* amorphous SiO2 surface carrying 4.1 × 10¹⁴ OH/cm², band of the bend of OH bonded to Si (mixed with the Si-O stretch of OH bonded to Si; motion of the slab's own bonds; the 4th highest in wavenumber of 4 such; one mode per cell) at the reacting site after the step O-H* + O-MoCl4* → (O)2MoCl3* + HCl (earlier: MoCl5 binds at O-H and loses Cl as HCl), supercell cross-section 1.5 nm²: r²SCAN+rVV10 (remark: one small patch, and a learned potential made the glass; the product may have lower forms) assigned motion's contribution to the vibrational band 60 %
* (0001) surface of β-Si3N4 bearing 6.0 NH2 and 6.0 NH per square nanometer, band of the rock of NH2 bonded to Si (3 modes per cell) at the reacting site before the step N-H* + Hf(OMe)4 → N-Hf(OMe)3* + MeOH, supercell cross-section 1.5 nm²: r²SCAN+rVV10 (remark: less sure, as it couples to atoms that were held) assigned motion's contribution to the vibrational band 72 %
* H-terminated Si(110) (one H per surface Si atom), band of the rock of CH3 bonded to Si (mixed with the antisymmetric Si-C stretch of CH3 bonded to Si; the 3rd highest in wavenumber of 3 such; 2 modes per cell) at the reacting site after the step Si-H* + SiMe3(NMe2) → Si-SiMe3* + HNMe2, supercell cross-section 1.3 nm²: r²SCAN+rVV10 (remark: the product may have lower forms) assigned motion's contribution to the vibrational band 73 %
* hydroxylated m-HfO2(-111) (2.3 terminal OH and 2.3 μ-OH per nm²), band of the bend of OH bonded to Hf (one mode per cell) at the reacting site before the step OH* + CF3COOH → O2CCF3* + H2O, supercell cross-section 1.3 nm²: r²SCAN+rVV10 assigned motion's contribution to the vibrational band 78 %
* GaN(0001), with NH2 on three in four of the top Ga atoms and NH3 on the rest, band of the wag of NH2 bonded to Ga (mixed with the torsion of NH3 bonded to Ga; the 2nd highest in wavenumber of 3 such; 3 modes per cell), 1.0 nm² cell: r²SCAN+rVV10 (remark: the slab has an unscreened polarization field) assigned motion's contribution to the vibrational band 60 %
* Ge(001)-2x1 with a chemisorbed H layer, band of the bend of H bonded to two Ge (mixed with the bend of GeH bonded to two Ge; the higher in wavenumber of 2 such; one mode per cell) at the reacting site after the step H* + H* → H2(g) (with both atoms from the first of two neighbouring top atoms that aren't dimerised (GeH-H and GeH-H); each site atom also has an outer H), supercell cross-section 2.6 nm²: r²SCAN+rVV10 (remark: the product may have lower forms) assigned motion's contribution to the vibrational band 58 %
* hydroxylated α-Al2O3(0001) surface with 15.3 bridging OH groups per nm², band of the rock of CH3 bonded to Si (mixed with the bend of OH bonded to two Al; the highest in wavenumber of 3 such; 3 modes per cell) at the reacting site after the step O-H* + SiMe3Cl → O-SiMe3* + HCl, supercell cross-section 1.4 nm²: r²SCAN+rVV10 (remark: the product may have lower forms) assigned motion's contribution to the vibrational band 56 %
* clean Mo(110) surface, band of the up-and-down vibration of H bonded to three Mo (mixed with the in-plane vibration of H bonded to three Mo; one mode per cell) at the reacting site before the step Br* + H* → HBr (earlier: HBr dissociates at a bond to H), supercell cross-section 1.1 nm²: r²SCAN+rVV10 assigned motion's contribution to the vibrational band 69 %